Simulation summary

crystal, symmetry, functional, remark, result
"orthorhombic SiSe2(010)/cubic BaSnO3(110), coincidence cell 3", -, r²SCAN+rVV10, -, ideal work of separation (W_sep) 0.305 J/m²; shortest interatomic distance across the interface 2.81 Å; interface dipole barrier -0.0466 eV
film of monoclinic ZrTe3(001) on cubic Ba2MgWO6(110), -, r²SCAN+rVV10 with HSE06 band edges, this method failed a lab check: a barrier's change between two metals on one substrate, n-SBH 2.07 eV; p-SBH 2.22 eV
film of body-centered cubic Nb(100) on cubic Y2Ti2O7(100), -, r²SCAN+rVV10 with HSE06 band edges, this method failed a lab check: a barrier's change between two metals on one substrate, n-SBH 0.380 eV; p-SBH 4.12 eV
P4mm BaTiO3(110) on Cmce BaB2Se6(001), -, r²SCAN+rVV10, -, ideal work of separation (W_sep) 0.425 J/m²; shortest interatomic distance across the interface 2.67 Å; interface dipole barrier -1.07 eV
Mo0.25W0.75Te2 on PtS2, -, r²SCAN+rVV10 with HSE06 band edges, -, conduction band discontinuity ΔEc (positive if higher in Mo0.25W0.75Te2) 0.556 eV
orthorhombic SrBi2Ta2O9(100)/orthorhombic Bi2TeO6(010), -, r²SCAN+rVV10, -, ideal work of separation (W_sep) 2.84 J/m²; shortest interatomic distance across the interface 2.30 Å; interface dipole barrier 0.366 eV
rhombohedral Th3N4(0001)/tetragonal AgLaOS(001) stack, -, r²SCAN+rVV10 with HSE06 band edges, -, valence band discontinuity ΔEv (positive if higher in Th3N4) 0.684 eV; conduction band discontinuity ΔEc (positive if higher in Th3N4) 0.526 eV
face-centered cubic Ac(111)/hexagonal Ru(0001), -, r²SCAN+rVV10, -, ideal work of separation (W_sep) 3.31 J/m²; shortest interatomic distance across the interface 2.76 Å; ΔΦ (Ac relative to Ru) -2.01 eV
cubic CsF(100)/tetragonal Ag2BaGeS4(001), -, r²SCAN+rVV10, -, ideal work of separation (W_sep) 0.229 J/m²; shortest interatomic distance across the interface 2.34 Å; interface dipole barrier -1.05 eV
WO3(−101)/Pt(111) interface, -, r²SCAN+rVV10, this method failed a lab check: a work of adhesion's change between two substrates, "separation work 0.430 J/m²; min(W_sep, 2γ_metal) 0.430 J/m²; wetting angle 143 °"
wolframite-type InNbO4(110)/cubic MgS(100), -, r²SCAN+rVV10, -, ideal work of separation (W_sep) 0.920 J/m²; shortest interatomic distance across the interface 1.91 Å; interface dipole barrier 1.44 eV
cubic ZnSe(100)/t-ZrO2(001) stack, -, r²SCAN+rVV10 with HSE06 band edges, -, valence band discontinuity ΔEv (positive if higher in ZnSe) 3.76 eV; conduction band discontinuity ΔEc (positive if higher in ZnSe) 0.413 eV
GaPO4, C2221, HSE06, -, HSE06 minimum same-k energy spacing from the lowest conduction band to the next near the conduction band minimum (up to 5 eV) 2.50 eV
orthorhombic Ca2Ge(100)/trigonal CaMg2As2(0001) stack, -, r²SCAN+rVV10 with HSE06 band edges, -, valence band discontinuity ΔEv (positive if higher in Ca2Ge) 1.22 eV; conduction band discontinuity ΔEc (positive if higher in Ca2Ge) 0.0734 eV
Ti(10-10)/1L MoS2 contact, -, r²SCAN+rVV10, the sheet didn't stay whole, energy per unit area to separate the interface into unrelaxed slabs 5.34 J/m²; contact work function 3.80 eV; vacuum level shift on adding the 2D layer 1.41 eV
Al0.1875Ga0.8125N/In0.0625Al0.375Ga0.5625N on Al0.1875Ga0.8125N(0001), -, HSE06+SOC, this method failed a lab check: barrier for holes, valence band discontinuity ΔEv (positive if higher in Al0.1875Ga0.8125N) 0.0510 eV